Simulation summary

glassy InGaZnO$_{4}$, O vacancy (charge +1; the missing O was bonded to 3 In and 1 Zn; nearest metals In at 1.8 Å, Zn at 1.9 Å, In at 2.5 Å, In at 2.6 Å and Ga at 3.5 Å)
functional: HSE06 on r²SCAN geometries
remark: not checked against measurements; a learned potential made the glass; this form is never the stable one in HSE06
standard deviation of the complete electron paramagnetic resonance line shape from hyperfine coupling to indium, gallium and hydrogen nuclei: 331.1 mT
rms width of the whole ESR spectrum from In, Ga and H hyperfine coupling with the dominant nucleus omitted: 5.0 mT
spin participation ratio (as a fraction of a cell of about 170 atoms): 0.037